Computed values

compound	space group	case	functional	remark	result
amorphous oxide with a metal composition of In:Ga:Zn = 1:3:6	-	metal with the most spin at an O vacancy holding one H (charge 0; with one electron trapped on metals)	HSE06 on r2SCAN geometries	not checked against measurements; a learned potential made the glass; this method's Ga and In couplings were 30 to 70% too small in two measured radicals; the isotropic part lacks core polarization; such forms are almost never the stable ones; some sites may ionize in a larger cell	A_iso(⁶⁹Ga), averaged over 16 sites where that is Ga 1997 MHz; min. A_iso(⁶⁹Ga) of 16 sites where that is Ga 1046 MHz; highest isotropic ⁶⁹Ga hyperfine coupling constant among 16 sites where that is Ga 3925 MHz; site-to-site 1σ variation in the isotropic hyperfine coupling of ⁶⁹Ga over the 16 sites where that is Ga 767 MHz; isotropic ⁶⁹Ga hyperfine coupling (mean over the 13 sites where it's bonded to 3 O) 2080 MHz; isotropic ⁶⁹Ga hyperfine coupling (mean over the 3 sites where it's bonded to 3 O and 1 H) 1639 MHz
the product complex of the gas-phase silylation MnCp2 + SiH4 → Mn(SiH3)Cp + CpH	-	sextet	r2SCAN-D4//ωB97X-D3(BJ)	not checked against measurements; a ground state's spin is unsure	relative enthalpy ΔH at 298 K (isolated reactants taken as zero) 70.9 kJ/mol
amorphous SnO2	-	one Ar atom, at one cell's bottleneck, in a ring of 5 Sn and 5 O atoms, centred 1.46 Å from the nearest atom of the undisturbed glass, closest contact Ar to O 2.46 Å, at the transition state	r2SCAN+rVV10	a learned potential made the glass; bonds of the glass change	argon partial charge from Bader analysis -0.05 e; maximum atomic displacement of the glass 1.02 angstrom; glass-network distortion energy ΔE_dist 2.03 eV
hydroxylated wurtzite ZnO(10-10), with 3.0 terminal OH, 3.0 bridging OH and 3.0 H2O per nm² of surface	-	C atom (in C6H18N3Zr; bonded to 3 H and N; one of 6 alike) of the adsorbed product of the step O-H* + Zr(NMe2)4 → O-Zr(NMe2)3* + HNMe2, coverage 0.75 × 10¹⁴ cm⁻²	r2SCAN ΔSCF on r2SCAN+rVV10 geometries	its lab check passed, but had no case like this; the product may have lower forms	C 1s binding energy (referenced to the vacuum level of the adsorbate-free surface, calibrated to one measured line) 289.96 eV
amorphous oxide with a metal composition of In:Ga:Zn = 1:3:2	-	O atom (bonded to 2 Ga; 3.43 Å from the defect) at an O vacancy (charge 0; the missing O was bonded to 2 In and 1 Ga; nearest metals In at 1.3 Å, In at 1.8 Å, Ga at 2.9 Å, Zn at 3.3 Å and Zn at 3.5 Å)	DFT (r2SCAN)	such values missed their lab check; a learned potential made the glass	¹⁷O quadrupolar coupling constant C_Q -4.85 MHz; asymmetry parameter of the nuclear quadrupole interaction 0.65
H2 adsorbate on the IrAl(110) slab with mixed Al–Ir termination and a pre-existing H adlayer of 11.7 atoms/nm²	-	slab cell with a surface area of 1.02 nm²	RPBE//rev-vdW-DF2	the same calculation in rev-vdW-DF2 missed its lab check on clean surfaces; it may split as it lands	adsorption energy difference from the bare surface (positive if weaker) 0.01 eV
amorphous In-Zn-O with In:Zn = 1:2	-	O atom (neighbours Zn at 2.00 Å (which has 3 O), Zn at 2.02 Å (4 O), In at 2.11 Å (4 O), In at 2.31 Å (6 O); 2.66 Å from the defect) at an O vacancy (charge 0; the missing O was bonded to 2 In and 2 Zn; nearest metals In at 1.8 Å, Zn at 1.8 Å, Zn at 2.5 Å, In at 2.7 Å and Zn at 3.1 Å)	r2SCAN with half a core hole	such values missed their lab check; a learned potential made the glass	O K-edge XANES onset shift (same atom, with defect minus without) -0.46 eV; O K-edge NEXAFS centroid shift referenced to the same atom without the defect -0.33 eV
cubic BAs	F-43m	interstitial Ag, in the growth that favours it most, with chemical potentials relative to the elements of 0 eV for Ag	r2SCAN with HSE06 band edges + a hydrogenic model with r2SCAN's band mass	a lower state may be missing; not checked against measurements	E_form at the VBM (q = 0) 7.37 eV
the gas-phase ion-pair formation e⁻ + BMe2(OSiMe3) → BMe2⁺ + OSiMe3⁻ + e⁻	-	-	CCSD(T)//ωB97X-D3(BJ)	not checked against measurements	E_th (thermochemical, 0 K) 9.52 eV
Pd2Al3	P-3m1	free-standing 0.97 nm diameter [0001] nanowire, 24 atoms per repeat, as Al14Pd10	RPBE on rescaled r2SCAN geometries	-	density of states at the Fermi level 0.477 states/(eV atom)
clean β-Ga2O3 (010) surface	-	ordered monolayer of the carboxylic acid C5H10O2 (R-COOH → RCOO* + H*, R = butyl, H* on a surface anion), 1.46 molecules per square nanometre, with 1 in the computational cell	rev-vdW-DF2	-	number of gauche defects in the tails 0 per cell; average number of molecule–surface bonds 2 per molecule; average O(molecule)–Ga(surface) bond distance 1.94 angstrom
B/P co-doped amorphous silica (3 B and 2 P per 14 Si, Si28B6P4O75 supercell)	-	one triplet O2 molecule, at one cell's bottleneck, in a ring of 5 Si, 3 B, 2 P and 10 O atoms, centred 2.05 Å from the nearest atom of the undisturbed glass, closest contact O to B 2.48 Å	PBE0-D3(BJ) on r2SCAN+rVV10 geometries	not checked against measurements; the glass is a bond-switching model; the search can miss sites where the gas takes an electron or reacts	activation energy for permeation, from the gas phase to the top of the easiest path through the glass 0.88 eV; diffusion barrier (highest point on the lowest-barrier path through the glass, relative to the lowest-energy site) 1.04 eV
trivalent Si center back-bonded to two N atoms and one O atom near the Si(001)/Si2N2O interface	-	3.4 Å into the amorphous Si2N2O from interface 2, total charge 0, reaction: Si• + HF → Si-F + H	hybrid DFT (HSE06)	one path at one site in one model; the released atom ends up bonded, not free; an end point may not be fully relaxed; more than one step, with one saddle converged; not checked against measurements	energy of the transition state with respect to the neutral dangling bond plus free HF 1.53 eV
reaction RhCp(CO)2(g) + 11/12 O3(g) → Rh(s) + 3/4 CpH(g) + 5/4 CO2(g) + 2 CO(g) + 1/4 H2O(g)	-	-	optB88-vdW//rev-vdW-DF2	this method missed its lab check, putting depositions too far uphill	ΔE_el for the reaction -5.70 eV; free energy of reaction, ΔG_r, at 200 °C and a partial pressure of 1 bar for each gas -7.31 eV; free energy of reaction, ΔG_r, at 300 °C and a partial pressure of 1 bar for each gas -7.63 eV; free energy of reaction, ΔG_r, at 400 °C and a partial pressure of 1 bar for each gas -7.95 eV
beta-N4Si3	-	Si-site Sr (Sr_Si)	DD-RSH-CAM	this charge state isn't settled	Sr–N nearest-neighbour bond length for charge 0 2.33 angstrom; off-center displacement of Sr (charge state 0) 2.31 angstrom
ferroelectric Pca2_1 Hf0.5Zr0.5O2(001) film sandwiched between Mo(110) electrodes under short-circuit conditions	-	film of 8 cation layers, cation-ordered alloy, lattice-matched bcc Mo, sharp interfaces and a single domain, cubic fluorite as the P = 0 reference, upward polarization, one extra O atom between bottom-counted cation planes 1 and 2, areal density (1/79) Å⁻², no net charge in the cell, plane numbering starting at the interface P points away from	r2SCAN+rVV10	not checked against measurements; the defect may be spread over several sites	average Bader charge of the cations in cation plane 1 2.50 e; average Bader charge of the cations in cation plane 2 2.66 e; average Bader charge of the cations in cation plane 3 2.67 e; average Bader charge of the cations in cation plane 4 2.67 e; average Bader charge of the cations in cation plane 5 2.67 e; average Bader charge of the cations in cation plane 6 2.67 e
aqueous-phase [Fe(C2H3O2)3(H2O)3]	-	octahedral, sextet, ligand bound by 3 carboxyl O; ligand, in any protonation state: acetate	B3LYP-D4/C-PCM with 12 explicit outer waters	-	average bond distance between Fe and the carboxyl O of the ligand 2.024 angstrom; mean Fe–O(H2O) bond length 2.054 angstrom; number of hydrogen bonds donated to outer-sphere water molecules 3; number of hydrogen bonds accepted from outer-sphere water molecules 6
Ruddlesden-Popper-type Sr4Ti3O10 with 2 La and 2 Sc substituting for Sr and Ti, respectively, per 2 formula units	-	lowest-energy arrangement found, stress-free, space group P1, axes of the ideal Ruddlesden-Popper cell with a ≤ b	DFT-PBEsol	the same calculation in PBEsol on the r2SCAN+rVV10 structure missed its lab check; the Ruddlesden-Popper cell can't hold tilts that may lower it	electronic dielectric constant along a 5.26; high-frequency dielectric constant along b 5.27; cc component of the high-frequency dielectric tensor ε_∞ 5.14
amorphous HfO2 bearing 6.7 OH groups per square nanometer	-	Cl atom (bonded to Nb; Cl-Nb 2.32 Å; one of 3 alike) of intact adsorbed NbCl5, coverage 0.84 × 10¹⁴ cm⁻²	PBEsol ΔSCF on r2SCAN+rVV10 geometries	its lab check passed, but had no case like this; one small patch, and a learned potential made the glass; a bond of the surface opens	Cl 2p3/2 binding energy (referenced to the vacuum level of the adsorbate-free surface, calibrated to one measured line) 202.76 eV
amorphous oxide with a metal composition of In:Ga:Zn = 3:1:2	-	O atom (bonded to 2 In and 2 Zn; 3.06 Å from the defect) at an O vacancy (charge +2; the missing O was bonded to 2 In and 1 Zn; nearest metals Zn at 2.2 Å, In at 2.6 Å, In at 2.6 Å, Zn at 2.9 Å and In at 3.1 Å)	LAK on r2SCAN geometries	such values missed their lab check; a learned potential made the glass	¹⁷O quadrupolar coupling constant C_Q -2.10 MHz
(101) surface of α-cristobalite SiO2 with 4.9 Q³ silanols/nm²	-	band of the O-H stretch of OH bonded to two Hf (one mode per cell) at the reacting site after the step Hf-O-H* + Hf(NMe2)4 → Hf-O-Hf(NMe2)3* + HNMe2 (earlier: HfCl4 binds at O-H and loses Cl as HCl, then H2O replaces the grafted group's Cl with OH, releasing HCl (three times)), 1.6 nm² per periodic cell	rev-vdW-DF2	such values missed their lab check in r2SCAN+rVV10; the product may have lower forms	harmonic vibrational frequency 3703 cm⁻¹
wurtzite AlN	P6_3mc	pair made of Al-site Ti and Al-site Zn (Ti_Al–Zn_Al), charge -1, spin 1/2, about Cs symmetry, nucleus: N with 3 Al at 1.87 Å and 1 Ti at 2.10 Å, 2.1 Å from the atom with the most spin	hybrid DFT (HSE06)	-	isotropic ¹⁴N hfcc -3.06 MHz; nitrogen-14 anisotropic hyperfine parameter (A∥ − a)/2 1.16 MHz; ¹⁴N quadrupole coupling constant e²qQ/h 0.27 MHz; nuclear quadrupole coupling asymmetry η 0.31; integrated spin magnetization in the atom's Voronoi volume 0.027 electrons; s-orbital spin population in the atom's PAW sphere -0.001 electrons
subsurface interstitial O in the ferromagnetic Co(0001) slab	-	most favorable subsurface site in the 2.15–4.3 Å depth range for the most weakly adsorbed atom at a coverage of 4.2 O atoms per nm² (2 per supercell), the rest left on the surface	BEEF-vdW on rescaled rev-vdW-DF2 geometries	the same calculation in rev-vdW-DF2 missed its lab check on pure metals	ΔE relative to on-surface O 2.50 eV
monoclinic O2Zr	-	pair made of Zr-site Al and O-site Cl (Al_Zr–Cl_O), charge -1, spin 1/2, on the O site with 3 Zr at a mean 2.09 Å, about C1 symmetry, nucleus: Zr with 7 O at 2.07 to 2.27 Å, 3.19 Å from the atom with the most spin	PBEsol on HSE06 geometries	hardly checked against measurements for such a metal; the orbital term is left out, and may be large; the isotropic part lacks core polarization	Zr-91 spin-dipolar hyperfine constant A_dip (A∥ = A_iso + 2A_dip) -6.56 MHz